DFT results

At the DFT-HSE06 level, a vacancy on the Al sublattice neighboring a Zr-for-Al substitution (V$_{\mathrm{Al}}$–Zr$_{\mathrm{Al}}$) in AlN (charge +1, spin 3/2, about Cs symmetry) (remark: the ground state is unsure) shows a net spin magnetization summed over all Al sites of 0.03 electrons, a net spin magnetization summed over all N sites of 2.98 electrons and a net spin magnetization summed over all Zr sites of -0.01 electrons.
At the r2SCAN on HSE06 geometries level, Hf on Al's site next to Mg on Al's site in theta-Al2O3 (C2/m) (charge -1, spin 1/2, on the Al site with 6 O at a mean 1.93 Å and the Al site with 6 O at a mean 1.93 Å, about C1 symmetry) shows a net spin magnetization summed over all Al sites of 0.23 electrons, a net spin magnetization summed over all Hf sites of 0.41 electrons, a net spin magnetization summed over all Mg sites of 0.00 electrons and a net spin magnetization summed over all O sites of 0.37 electrons.